Simulation summary

With DFT-r2SCAN, we obtain for trigonal TaVC (#156) a resistivity times mean free path, ρλ (in the basal plane) of 24.33 10⁻¹⁶ Ω m² and a resistivity times mean free path, ρλ (along c) of 20.79 10⁻¹⁶ Ω m².